First-principles data

amorphous InGaZnO4, Zn atom (bonded to 5 O; to 6 O without the defect; 3.25 Å from the defect) at interstitial H (charge +1; as a hydroxyl; nearest metals Ga at 2.4 Å, In at 2.6 Å, Ga at 2.8 Å, Ga at 2.9 Å and Zn at 3.0 Å) by r²SCAN (remark: such values missed their lab check; a learned potential made the glass; includes a lasting rearrangement of the glass) → C_Q (e²qQ/h) of ⁶⁷Zn 19.8 MHz, η$_{Q}$ 0.08